First-principles data

Q: What does GGA-PBEsol give for the C11b MoSi2(110) / 11.3 F atoms per nm² / C11b MoSi2(110) junction (listed from the bottom up, close-packed rows parallel) (remark: the same calculation in r2SCAN missed its lab check; an idealized interface; the parted faces rebuild)?
A: The work of separation along the weakest cleavage plane is 0.28 J/m^2.

Task: estimate the HSE result for the Σ5 (210)[001] symmetric tilt grain boundary in diamond-cubic C (remark: not checked against measurements).
Answer: W_sep (work of separation) 10.06 J/m^2

Q: What does RPBE give for the O-decorated interface (27.8 O/nm²) between two Si-terminated fluorite CoSi2(111) crystals (written bottom/top, close-packed rows ∥, the two leads aligned with each other) (remark: the same calculation in r2SCAN missed its lab check; an idealized interface; the parted faces rebuild; a lower structure may exist)?
A: The work of separation along the weakest cleavage plane is 0.74 J/m^2.

Q: What does GGA-PBEsol give for the Σ33 (714)[11-2] symmetric tilt grain boundary in fcc Al (remark: not checked against measurements)?
A: The W_sep (work of separation) is 1.80 J/m^2.

Q: What does GGA-PBEsol give for an hcp Ru(0001)–F–Ru(0001) junction with 3.5 F atoms per nm² (stacking from bottom to top, close-packed rows parallel) (remark: the same calculation in r2SCAN missed its lab check; an idealized interface; the parted faces rebuild)?
A: The work of separation along the weakest cleavage plane is 4.01 J/m^2.

Q: What does r²SCAN give for the CsCl-type RuAl(110)/3.2 C atoms per nm²/CsCl-type RuAl(110) junction (stacking from bottom to top, close-packed rows parallel) (remark: this method missed its lab check; an idealized interface; it has moments that may be an artifact; a lower structure may exist)?
A: The work of separation along the weakest cleavage plane is 4.30 J/m^2.

Q: What does GGA-PBEsol give for Σ3 [1-10] tilt ATGB in fcc Ir with (55-7) and (-1-13) terminating planes (remark: not checked against measurements)?
A: The W_sep (work of separation) is 4.77 J/m^2.

Q: What does RPBE give for the symmetric Σ9 [1-10] tilt grain boundary with (221) boundary plane in fcc Rh (remark: not checked against measurements)?
A: The W_sep (work of separation) is 3.00 J/m^2.

Q: What does GGA-PBEsol give for the (11-21)[1-100] symmetric tilt grain boundary in AlB2-type TiB2 (remark: not checked against measurements)?
A: The W_sep (work of separation) is 5.87 J/m^2.

Task: estimate the RPBE result for the Σ67 (337)[1-10] symmetric tilt grain boundary in rock-salt TaC (remark: not checked against measurements).
Answer: W_sep (work of separation) 3.47 J/m^2

Task: estimate the GGA-PBEsol result for the Σ3 (111)[1-10] symmetric tilt grain boundary in rock-salt HfN (remark: not checked against measurements).
Answer: W_sep (work of separation) 5.95 J/m^2

Task: estimate the GGA-PBEsol result for the Σ9 (114)[1-10] symmetric tilt grain boundary in CsCl-type NiAl (remark: not checked against measurements).
Answer: W_sep (work of separation) 3.87 J/m^2

Task: estimate the RPBE result for the Σ75 (7-51)[11-2] symmetric tilt grain boundary in CsCl-type IrAl (remark: not checked against measurements).
Answer: W_sep (work of separation) 2.42 J/m^2

Task: estimate the RPBE result for the (41-52) twin boundary in WC-type MoP (remark: not checked against measurements).
Answer: W_sep (work of separation) 2.37 J/m^2

Task: estimate the RPBE result for the Σ39 (752)[-111] symmetric tilt grain boundary in CsCl-type RhAl (remark: not checked against measurements).
Answer: W_sep (work of separation) 2.33 J/m^2

Q: What does r²SCAN give for bcc-Mo(110)/Cl/bcc-Mo(110) with an interfacial Cl areal density of 3.6 nm⁻² (stacking from bottom to top, close-packed rows parallel) (remark: this method missed its lab check; an idealized interface)?
A: The work of separation along the weakest cleavage plane is 3.19 J/m^2.

Task: estimate the r²SCAN result for the Σ17(223) symmetric tilt grain boundary with rotation axis [1-10] in bcc niobium (remark: not checked against measurements).
Answer: W_sep (work of separation) 4.16 J/m^2

Q: What does r²SCAN give for the Σ37 (750)[001] symmetric tilt grain boundary in bcc Ta (remark: not checked against measurements)?
A: The W_sep (work of separation) is 4.21 J/m^2.

Task: estimate the r²SCAN result for Σ3 [1-10] tilt ATGB in fcc Ag with (441) and (225) terminating planes (remark: not checked against measurements).
Answer: W_sep (work of separation) 1.91 J/m^2

Q: What does GGA-PBEsol give for the bcc Mo(110) / 45.5 O atoms per nm² / hcp Ru(0001) junction (listed from the bottom up, matched at 14:15 surface cells, strained by up to 1.4%, each crystal's close-packed rows turned from the last one's by 11°) (remark: the same calculation in r2SCAN missed its lab check; an idealized interface; the parted faces rebuild; a lower structure may exist)?
A: The work of separation along the weakest cleavage plane is 0.90 J/m^2.

Task: estimate the RPBE result for a twin boundary on the (31-41) plane of WC-structure WC (remark: not checked against measurements).
Answer: W_sep (work of separation) 3.96 J/m^2

Task: estimate the r²SCAN result for the Σ57 (445)[1-10] symmetric tilt grain boundary in fcc Cu (remark: not checked against measurements; a lower structure may exist; the cut leaves faces that lie above the crystal's plain ones; may depend on the cell's size).
Answer: W_sep (work of separation) 2.94 J/m^2

Task: estimate the GGA-PBEsol result for the Σ3 [1-10] (110)/(114) asymmetrical tilt grain boundary in diamond-structure germanium (remark: not checked against measurements; may depend on the cell's size).
Answer: W_sep (work of separation) 1.74 J/m^2

Q: What does r²SCAN give for bcc-W(110)/H/bcc-W(110) with an interfacial H areal density of 12.3 nm⁻² (stacking from bottom to top, close-packed rows parallel) (remark: this method missed its lab check; an idealized interface; a lower structure may exist)?
A: The work of separation along the weakest cleavage plane is 4.80 J/m^2.